Calculated properties

## HfNiCuSi2 (space group I-4m2)
DFT-r2SCAN results
quadrupole coupling size (Ni): 2.39 MHz
highest NQR line (Ni): 1.19 MHz
field gradient Vzz (Cu): 1.34 ×10²¹ V/m²
field gradient's asymmetry (Cu): 0.00
quadrupole coupling size (Cu): 7.14 MHz
highest NQR line (Cu): 3.57 MHz

## NaLaTe2O6 (space group C2/c)
DFT-r2SCAN results
quadrupole coupling size (La): 37.0 MHz
highest NQR line (La): 7.81 MHz
field gradient Vzz (Te): -50.0 ×10²¹ V/m²
field gradient's asymmetry (Te): 0.26